{"formula": "Ti2Cr3Fe", "sg": "R-3m, no. 166", "xc": "r2SCAN meta-GGA", "quadrupole coupling size (Cr) [MHz]": 9.03, "highest NQR line (Cr) [MHz]": 4.53, "field gradient Vzz (Fe) [×10²¹ V/m²]": -4.25, "field gradient's asymmetry (Fe)": 0.38}